Computed values

BaGeAs2O8 in C2/m, +1.6% biaxial strain in the (001) plane by DFT (r2SCAN) => length of lattice vector a 8.236 Å, cell parameter along the b axis 5.423 Å, unit-cell parameter c 7.743 Å, mass density 4.700 g cm⁻³, nearest-neighbor distance averaged over all atoms 1.799 Å, d_min(As–first shell) 1.669 Å